Simulation summary

Q: What does DFT (r2SCAN) give for Pd2PtCo3O6 (space group C2/m, no. 12)?
A: The density of states within about 0.4 eV of the Fermi level is 0.148 states/eV per atom.

Task: estimate the DFT-LDA result for Al_Zn in ZnGePAs (space group R3m, no. 160) (1 out of 7).
Answer: density of states within about 0.4 eV of the Fermi level 0.226 states/eV per atom

Q: What does DFT (PBE) give for Ge_Si in fluorite-type cobalt disilicide (x_Ge = 25%)?
A: The density of states within about 0.4 eV of the Fermi level is 0.407 states/eV per atom.

Q: What does DFT (PBEsol) give for Hf3Zr3C2N4 (space group Amm2, no. 38) (remark: doubtful)?
A: The density of states within about 0.4 eV of the Fermi level is 0.243 states/eV per atom.

Q: What does DFT-LDA give for a neutral Re vacancy (site 2 of 2) in Re (space group P63/mmc) (36-atom cell)?
A: The density of states within about 0.4 eV of the Fermi level is 0.808 states/eV per atom.

Q: What does DFT (PBE) give for Pt_Ni (site 2 of 3) in Ni3CuAl4 (space group P4/mmm, no. 123) (1 out of 12)?
A: The density of states within about 0.4 eV of the Fermi level is 0.321 states/eV per atom.

Task: estimate the WC result for v_Nb⁰ in a sheet of niobium disulfide (supercell of 36 atoms).
Answer: density of states within about 0.4 eV of the Fermi level 0.626 states/eV per atom

Task: estimate the LAK result for Nb6HgSn (space group Pm-3, no. 200) (remark: doubtful).
Answer: density of states within about 0.4 eV of the Fermi level 1.188 states/eV per atom

Q: What does DFT (PBE) give for B_N (next to 3 Hf and 3 Zr) in HfZr3N4 (space group P-6m2, no. 187) (1 out of 16)?
A: The density of states within about 0.4 eV of the Fermi level is 0.277 states/eV per atom.

Task: estimate the DFT (PBEsol) result for As_Si in C11b tungsten disilicide (x_As = 10%).
Answer: density of states within about 0.4 eV of the Fermi level 0.206 states/eV per atom

Q: What does DFT (PBEsol) give for TaWMo10 (space group I4/mmm, no. 139)?
A: The density of states within about 0.4 eV of the Fermi level is 0.570 states/eV per atom and the energy of mixing from WMo5 and TaMo5 in the P4/mmm structure is -4.154 meV/atom.

Q: What does DFT (PBEsol) give for v_Hf⁰ in dihafnium sulfide (space group P63/mmc, no. 194) (supercell of 24 atoms)?
A: The density of states within about 0.4 eV of the Fermi level is 0.521 states/eV per atom.

Q: What does r2SCAN+SOC give for AuCu3-type LaBi3 (remark: doubtful)?
A: The density of states within about 0.4 eV of the Fermi level is 0.601 states/eV per atom.

Q: What does DFT (PBE) give for As substituting for Si (site 2 of 2) in TaTi3Si4 (space group Pmmm) (25% As)?
A: The density of states within about 0.4 eV of the Fermi level is 0.562 states/eV per atom.

Task: estimate the MS2 result for Zr2HfTiGe4Si4 (space group C2).
Answer: density of states within about 0.4 eV of the Fermi level 0.337 states/eV per atom

Q: What does DFT (PBE) give for v_N⁰ (next to 3 Cr and 3 W) in W2MoCrN4 (space group Cm, no. 8) (supercell of 24 atoms) (remark: doubtful)?
A: The density of states within about 0.4 eV of the Fermi level is 0.506 states/eV per atom.

Q: What does r2SCAN+D3(BJ) give for TaMo3Se8 (space group Cm, no. 8)?
A: The density of states within about 0.4 eV of the Fermi level is 0.315 states/eV per atom.

Task: estimate the DFT (r2SCAN) result for N_O (5-fold site) in Sr2HfRuO6 (space group C2/m, no. 12) (x_N = 8.33%).
Answer: density of states within about 0.4 eV of the Fermi level 0.181 states/eV per atom, spin polarisation near the Fermi level -74.77 %, net spin moment of the cell 5.001 μB and largest spin moment on one atom 1.664 μB

Q: What does DFT (PBE) give for Cu_i⁰ in Al2Cu (space group P-3m1, no. 164) (supercell of 27 atoms)?
A: The density of states within about 0.4 eV of the Fermi level is 0.272 states/eV per atom.

Q: What does vdW-DF-C09 give for SnPtSe4 (space group P-3m1, no. 164)?
A: The density of states within about 0.4 eV of the Fermi level is 0.226 states/eV per atom.

Task: estimate the DFT (PBE) result for v_S⁰ (next to 1 Hf and 2 Zr) in a sheet of HfZrTaS6 (supercell of 27 atoms) (remark: doubtful).
Answer: density of states within about 0.4 eV of the Fermi level 0.383 states/eV per atom

Task: estimate the DFT (PBE) result for Si5C4Ge (space group Cm, no. 8).
Answer: density of states within about 0.4 eV of the Fermi level 0.096 states/eV per atom

Q: What does DFT (PBEsol) give for Se_N in Ca4In2N (space group I41/amd, no. 141) (1 out of 4)?
A: The density of states within about 0.4 eV of the Fermi level is 0.300 states/eV per atom.

Q: What does PBE+D3(BJ) give for Sn2Si6C7Ge (space group P3m1, no. 156)?
A: The density of states within about 0.4 eV of the Fermi level is 0.114 states/eV per atom.